| Compound | Space group | Case | Functional | Remark | Result |
|---|---|---|---|---|---|
| BN | F-43m | Cr on B's site, charge -2, spin 5/2, about Td symmetry, nucleus: B with 4 N at 1.55 to 1.57 Å, 4.41 Å from the atom with the most spin, mean of 12 alike | DD-PBE0 on HSE06 geometries | - | isotropic component of the boron-11 hyperfine interaction 0.20 MHz; A_dip(¹¹B) (A∥ = A_iso + 2A_dip) 0.24 MHz; ¹¹B quadrupolar coupling constant CQ -0.25 MHz; atomic spin population (Voronoi partitioning) 0.005 electrons |
| solution-phase oxidation of the Ge-Ge linkage of GeH2(OH)-GeH3 (a molecular cluster representing germanium) by H2O2 together with F⁻ in water | - | 3 additional explicit water molecules, 1 M preassociated etchant, single-step oxidation | ωB97M-V/C-PCM//B3LYP-D4 | this method missed its lab check; the change with temperature is unreliable; ωB97M-V's barriers for Ge and SiGe are far above those from measured etch rates | per-bond log10 TST rate (rate in s⁻¹) for 1 M preassociated etchant at T = 80 °C -6.0 |
| Mn_n cluster (n = 6) adsorbed on a 1T-phase HfS2 monolayer | - | before reaction with the surface | DFT (PBEsol) | the same calculation in r2SCAN+rVV10 missed its lab check; the flat form isn't level | relative energy of the upright or heaped isomer with respect to the flat-lying isomer -0.20 eV |
| clean (111) surface of iridium | - | B atom (bonded to 3 C, and to 3 Ir of the surface) of intact adsorbed BMe3, at a coverage of 0.98/nm² | RPBE ΔSCF on r2SCAN+rVV10 geometries | its lab check passed, but had no case like this; at best metastable, as a reacted form is lower | binding energy of the B 1s photoemission line (zero at the Fermi level, calibrated using one measured line) 189.38 eV |
| transition state of the gas-phase protolysis Pt(acac)2 + HN(CH3)2 → Pt(N(CH3)2)(acac) + Hacac | - | singlet path; Hacac: acetylacetone (enol), acac: acetylacetonate | ωB97X-D3(BJ) | - | breaking Pt–O bond length 2.09 Å; breaking-bond Pt-O MBO 0.38; breaking H–N bond length 1.87 Å; breaking-bond H-N MBO 0.09; forming Pt–N bond length 1.98 Å; Mayer bond order of the forming Pt-N bond 0.82 |
| monoclinic zirconia | - | nearest-neighbor Nb_Zr–Cl_O pair, q = -2, 3-fold coordinated O site, host O–Zr bond lengths 2.05–2.16 Å | DFT (r2SCAN) | - | Q_O (Bader, single atom at r = 3.4 Å from the defect centre) -1.33 e; Bader charge of one Zr atom 3.6 Å from the defect center (lower value of the 2 types at that distance) 2.27 e; Bader charge on a single Zr atom at 3.6 Å from the defect centre, the higher of 2 distinct values there 2.59 e; Q_O (Bader, single atom at r = 3.6 Å from the defect centre) -1.31 e; Q_O (Bader, single atom at r = 3.7 Å from the defect centre) -1.31 e; Q_O (Bader, single atom at r = 3.8 Å from the defect centre) -1.37 e |
| amorphous indium gallium zinc oxide with an atomic ratio of In:Ga:Zn = 3:2:1 | - | Ga atom (bonded to 4 O; 3.87 Å from the defect) at interstitial H (charge -1; as a hydroxyl; nearest metals Ga at 2.4 Å, In at 2.5 Å, In at 2.8 Å, In at 3.0 Å and In at 3.6 Å) | DFT (r2SCAN) | not checked against measurements; a learned potential made the glass; it may ionize in a larger cell; metals trap two of the electrons, and in HSE06 such forms are almost never as stable as charge +1; without the cell's charged background, about 0.2 eV higher per unit of positive charge; with the core hole its sign may differ | initial-state Ga 1s binding energy relative to the average for gallium in the defect-free film 0.05 eV; initial-state gallium 1s core-electron binding energy minus that of the same atom without the defect 0.10 eV |
| reactant complex of the gas-phase ligand exchange MoHCp(CO)3 + AlCl3 → MoHCl(CO)3 + AlCpCl2 | - | spin multiplicity 1 | ωB97X-D3(BJ) | - | r_Al–C (bond formed during the reaction) 3.36 Å; MBO of the Al–C bond that forms in the reaction 0.00 |